{"compound": "Co2SnSb", "space_group": "P-6m2, hexagonal", "method": "r2SCAN", "compression modulus [GPa]": 115}
{"compound": "MgRhSn2", "space_group": "Cmcm, orthorhombic", "method": "r2SCAN", "compression modulus [GPa]": 94}
{"compound": "Li7Ag2Ta15O44", "space_group": "R3", "method": "r2SCAN", "compression modulus [GPa]": 164}
{"compound": "W6Fe6C", "space_group": "Fd-3m, cubic", "method": "r2SCAN", "compression modulus [GPa]": 264}
{"compound": "La7YZr6N14", "space_group": "R-3", "method": "r2SCAN", "compression modulus [GPa]": 182}
{"compound": "Ga5Al3GeO14", "space_group": "C2/m, monoclinic", "method": "r2SCAN", "compression modulus [GPa]": 186}
{"compound": "Ba3Ni2PtO9", "space_group": "Pnma", "method": "r²SCAN+U", "compression modulus [GPa]": 83}
{"compound": "Bi7RuO8(NO3)8", "space_group": "P2, monoclinic", "method": "r²SCAN+rVV10", "compression modulus [GPa]": 65}